Calculated properties

formula & symmetry & expt. & functional & remark & calculated energy band gap [eV] \\
\hline
tin monotelluride & Pnma, no. 62 & SnTe (phase not stated): band gap = 0.3 eV (4 K, approximate) & DFT (PBEsol) & doubtful: the gap is so narrow that the bands may be crossed or inverted & 0.1 \\